First-principles data

compound & symmetry & functional & remark & mean density of states in a window of roughly ±0.2 eV centred on E$_{F}$ [states/eV per atom] \\
\hline
Ti$_{4}$MoN$_{5}$ & R$\bar{3}$m, no. 166 & DFT (PBEsol) & doubtful & 0.410 \\